{"compound": "a Σ9(221) grain boundary in Mo with its roomy atom taken out", "method": "PET-MAD (a learned potential)", "segregation energy per defect [eV]": -0.0949, "boundary energy [J/m²]": 3.38, "excess volume [Å]": 0.737}
{"compound": "a-Ti₀.₅₀Si₀.₅₀/Si contact sample #15 with Si-site Ga in the film (site #4, neighbors 6 × Ti, 2 × Si)", "method": "HSE06+SOC", "segregation energy from the bulk [eV]": -1.13, "shift of the electron barrier [eV]": -0.126}
{"compound": "Se-doped a-Ti₀.₅₀Si₀.₅₀/Si contact sample 11 (dopant on Si site 3, layer 2, coordination: 3 Ti + 3 Si)", "method": "HSE06+SOC", "segregation energy from the bulk [eV]": -1.92, "shift of the electron barrier [eV]": -0.058}
{"compound": "S-for-Si substitution at plane 2, site 1 (4-fold coordinated by Si) in a-Ti₀.₅₀Si₀.₅₀-on-Si contact sample 14", "method": "a tunnelling model on HSE06+SOC", "log10 of the contact resistivity in Ω cm²": -9.12}
{"compound": "a Σ3(112) grain boundary in Cu with C in hole 1 and S for its tight atom", "method": "PET-MAD (a learned potential)", "segregation energy per defect [eV]": -0.0100, "excess volume [Å]": 1.59}
{"compound": "Σ5(310) copper grain boundary with oxygen occupying interstitial position 1", "method": "DFT-r2SCAN", "excess volume [Å]": 0.710, "specific resistance [fΩ m²]": 0.947}
{"compound": "insertion of SiCl₂ into the H₃Si–GeH₃ bond", "method": "CCSD(T) at the basis limit", "insertion barrier [kJ/mol]": 72.26, "reaction energy [kJ/mol]": -143.80}
{"compound": "Si hopping along B(for Si⁰)-Si³⁺-O at a Si(001)/SiO2 interface, model A (entry 25: Si-Si 2.34 Å, Si-O-Si 140°)", "method": "DFT-HSE06", "formation energy relative to the atom in crystalline Si [eV]": 2.76, "energy change in the hop [eV]": -0.740, "migration barrier [eV]": 0.96}